Calculated properties

With DFT-HSE06, we obtain for YGaCO (R-3m) (-4.5% uniaxial strain along [1-100], other dimensions held) a calculated direct gap E$_g$,dir of 2.340 eV.
Calculations on cubic Ba$_2$LaSbO$_6$ (#225) (on the lattice of Ba2HoSbO6) with DFT-HSE06 yield a calculated direct gap E$_g$,dir of 6.089 eV.
With DFT (LDA), we obtain for rhombohedral Ag$_2$TeBr$_6$ (#148) (on the lattice of Ag2TeCl6) a calculated direct gap E$_g$,dir of 1.358 eV.
Calculations on AgSeO3 (#11) with MGGAC yield a calculated direct gap E$_g$,dir of 1.134 eV.